Task: estimate the PBEsol ΔSCF on r2SCAN+rVV10 geometries result for a surface Ru atom (bonded to O and 9 Ru, and to 2 C of the adsorbate; 0.9 Å below the adsorbate-free surface's top heavy atom; one of 2 alike) beside the adsorbed product of the step Ru(EtCp)2 → Ru(EtCp)* + EtCp* on Ru(0001) surface with a 1/4 ML p(2×2) oxygen adlayer in hcp hollow sites (areal coverage of 0.99 per square nanometer) (remark: its lab check passed, but had no case like this; the product may have lower forms).
Answer: BE(Ru 3d5/2) relative to the Fermi edge with single-line experimental calibration 280.09 eV and Ru 3d5/2 binding energy shift relative to the substrate peak 0.10 eV